DFT results

MoTa$_{2}$Ge$_{2}$Si$_{4}$ (C2, no. 5) (12 GPa) was studied in MS2, where its DOS near E$_{F}$ (about ±0.2 eV) equals 0.305 states/eV per atom.

Within DFT-HSE06, Zn$_{2}$Hg$_{2}$S$_{3}$Te (P4mm, no. 99) is found to have a DOS near E$_{F}$ (about ±0.2 eV) of 0.114 states/eV per atom.

Ni$_{6}$CrY (P4/mmm, no. 123) was studied in DFT-r2SCAN, where its DOS near E$_{F}$ (about ±0.2 eV) equals 0.877 states/eV per atom, its DOS spin polarization near E$_{F}$ equals 81.29 %, its largest on-site spin moment equals 2.502 Bohr magnetons and its orbital moment m$_{orb}$ of the most strongly magnetic element equals -0.004 Bohr magnetons.

Within DFT-HSE06, FeZn2Al6 (P-62m) is found to have a DOS near E$_{F}$ (about ±0.2 eV) of 0.293 states/eV per atom.

Within MS-PBEl, Mn$_{8}$Ge (I4/mmm, no. 139) ((001)-plane biaxial strain: +0.8%) is found to have a DOS near E$_{F}$ (about ±0.2 eV) of 1.020 states/eV per atom.

PTeSe$_{3}$ (P2$_{1}$/m, no. 11) (6 GPa) was studied in DFT-r2SCAN (remark: doubtful), where its DOS near E$_{F}$ (about ±0.2 eV) equals 0.377 states/eV per atom.

NbZr$_{2}$B$_{4}$ (Immm, no. 71) was studied in DFT-HSE06, where its DOS near E$_{F}$ (about ±0.2 eV) equals 0.271 states/eV per atom.

Within DFT-HSE06, Ni$_{4}$Sc$_{2}$SiGeC$_{2}$ (Amm2, no. 38) (remark: doubtful: the average over energy may be far from the value at the Fermi level itself, and can even change the other way) is found to have a DOS near E$_{F}$ (about ±0.2 eV) of 0.455 states/eV per atom.

AlAu (P2$_{1}$/m, no. 11) (+1.5% [001] uniaxial strain, lateral dimensions fixed) was studied in DFT-r2SCAN, where its DOS near E$_{F}$ (about ±0.2 eV) equals 0.225 states/eV per atom.

CuAg$_{7}$ (P4/mmm, no. 123) was studied in MS2, where its DOS near E$_{F}$ (about ±0.2 eV) equals 0.277 states/eV per atom.

Co$_{4}$Fe$_{2}$Si$_{3}$Ge (Pmm2, no. 25) (-1% axial strain in the [001] direction) was studied in DFT-r2SCAN, where its DOS near E$_{F}$ (about ±0.2 eV) equals 0.591 states/eV per atom, its DOS spin polarization near E$_{F}$ equals -25.04 % and its largest on-site spin moment equals 2.559 Bohr magnetons.

YScSe (P4/nmm) (+1.6% biaxial strain in the (001) plane, other dimensions held) was studied in LAK, where its DOS near E$_{F}$ (about ±0.2 eV) equals 0.755 states/eV per atom.